| compound | space group | case | theory | remark | result |
|---|---|---|---|---|---|
| rutile TiO₂ | - | (101) film at 0% biaxial strain, space group I212121, the ideal rutile cell's axes | GGA-PBEsol | the same calculation in PBEsol on the r2SCAN+rVV10 structure missed its lab check; its symmetry isn't settled | ε_∞,aa 7.29; optical dielectric constant along the b axis 7.29; ε_∞ (E ∥ c) 8.80 |
| short-circuited VN(111)/ZrO₂(001)/VN(111) capacitor with a polar Pca2_1 film and N-terminated electrodes | - | 8 cation layers thick, VN (NaCl structure) strained to the film's in-plane lattice, single-domain state, abrupt interfaces, polarization zero at cubic fluorite | LDA on r²SCAN+rVV10 geometries | the same calculation in r2SCAN+rVV10 missed its lab check; the electrode is strained by up to 5.0%; an electrode reconstructed; includes any change in the interface's bonding | Δφ_Bn on switching P from pointing toward the electrode to pointing away from it -0.44 eV |
| gas-phase dissociation TiCl4(NMe3)⁻ → TiCl3(NMe3) + Cl⁻ | - | - | ωB97M-V//ωB97X-D3(BJ) | not checked against measurements; far from the other functionals | energy of dissociation at 0 K 2.08 eV |
| gaseous MoOCl | - | name: chlorooxomolybdenum | ωB97M-V//ωB97X-D3(BJ) | not checked against measurements; a ground state's spin is unsure | adiabatic electron affinity 1.53 eV; anion VDE 1.56 eV |
| bare Ag(111) | - | recoil ejection of Ag from the surface, kick along the outward normal to the Ag atom, which has 9 Ag-Ag bonds to the surface and is outermost, 0.86 nm² cell at 0 K | RPBE on r²SCAN geometries | the same calculation in r2SCAN missed its lab check on differences between elements' cohesive energies | rigid dissociation energy for loss of neutral Ag (no atoms relaxed) 2.31 eV |
| rhombohedral ZnInGaO₄ | R3m | In-site Na, ordered host, 1×10²⁰ defects per cm³ in charge state -2, excluding free-carrier scattering | PBEsol (partly with r²SCAN force constants) + T-matrix and Boltzmann transport | the same calculation in r2SCAN missed its lab check on dopants that give free carriers; the defect's scattering is probably a little low; the change in the bonds probably reaches beyond the atoms calculated; the real, disordered material conducts heat much less well | 300 K lattice thermal conductivity k_⊥c 21.4 W/m·K; lattice thermal conductivity along the c axis at 300 K 16.7 W/m·K |
| H + Os system (two neutral atoms in free space) | - | screened-to-unscreened ratio of the internuclear potential, for the lowest state found | scalar-relativistic r²SCAN | not checked against measurements; lacks spin-orbit coupling, which matters here | Coulomb screening function at an internuclear distance of 0.45 Å 0.0738; Coulomb screening function at an internuclear distance of 0.5 Å 0.0600; Coulomb screening function at an internuclear distance of 0.6 Å 0.0397; Coulomb screening function at an internuclear distance of 0.7 Å 0.0262; Coulomb screening function at an internuclear distance of 0.8 Å 0.0169; Coulomb screening function at an internuclear distance of 0.9 Å 0.0103 |
| the reaction MoO(OH)N* → MoON* + OH* on Mo/N-terminated β-Mo2N(001) | - | - | harmonic transition-state theory on rev-vdW-DF2 | this method missed its lab check on barriers | base-10 logarithm of the forward reaction rate constant in s⁻¹ at 200 °C 0.8; base-10 logarithm of the forward reaction rate constant in s⁻¹ at 300 °C 2.8; base-10 logarithm of the forward reaction rate constant in s⁻¹ at 400 °C 4.2; log10 of the site-normalized backward rate constant in s⁻¹ at unit coverages, 300 °C 9.5 |